Calculated properties

## hydroxylated monoclinic HfO2(001), with 7.6 bridging OH per nm², then modified (OH replaced by Cl: 0.9 per nm²), recoil ejection of Cl from the surface, PKA: outermost Cl with 2 Cl–Hf bonds to the surface, direction: outward normal, cell: 1.06 nm², temperature: 0 K
r2SCAN results
remark: not checked against measurements
unrelaxed removal energy of neutral Cl (all atoms fixed): 5.33 eV